Computed values

Calculations on Zn_Co in monoclinic Co2P2O7 (cobalt(II) pyrophosphate) (C2/m) (1 in every 6 substituted) with r²SCAN yield a ΔE_sub of -1.21 eV.

With r2SCAN+D3(BJ), we obtain for Mn_Te in h-gallium(II) telluride (1 in every 16 substituted) a ΔE_sub of 2.79 eV.

With r²SCAN, we obtain for Zn substituting for Ni in Y2CoNiO6 (R-3) (1 in 4) a ΔE_sub of -0.41 eV.

Calculations on Mg_Ca in orthorhombic Au2CaGa4Y (Amm2) (1 in every 4 substituted) with PBEsol yield a ΔE_sub of 1.20 eV.

With r2SCAN+D3(BJ)-ATM, we obtain for Y_Zr (site 1 of 2) in hexagonal AsPdZr (P63/mmc) (1 in every 16 substituted) a ΔE_sub of -1.22 eV.

Calculations on Bi substituting for Hg (site 1 of 2) in CdHg3Te4 (Amm2) (1 in 12) with HSE06 (remark: doubtful: it includes the strain energy of another functional's geometry) yield a ΔE_sub of 1.45 eV.

With r2SCAN+D3(BJ), we obtain for Au substituting for W in Ba2WO5 (Pnma) (1 in 4) a ΔE_sub of 11.61 eV.

With PBEsol, we obtain for N_P in orthorhombic CsH2O2P (Pnma) (1 in every 8 substituted) a ΔE_sub of 4.39 eV.

With OFR2, we obtain for Zn_Al (site 2 of 7) in tetragonal Al11Hf5 (P4mm) (1 in every 22 substituted) (remark: doubtful: it includes the strain energy of another functional's geometry) a ΔE_sub of 0.08 eV.

With rev-vdW-DF2, we obtain for Pd_Pt (site 1 of 2) in tetragonal Pt3Rh (P4/mmm) (+2.4% (001) epitaxial strain, dopant fraction 1/24) (remark: doubtful: it includes the strain energy of another functional's geometry) a ΔE_sub of 0.06 eV.

Calculations on La_Y in tetragonal CaIn6Y (P4/mmm) (1 in every 4 substituted) with HSE06 (remark: doubtful: it includes the strain energy of another functional's geometry) yield a ΔE_sub of -0.22 eV.

Calculations on Au substituting for Ir (next to 1 Cr and 11 Ir) in CrIr8 (I4/mmm) (1 in 24) with PBEsol yield a ΔE_sub of 1.14 eV.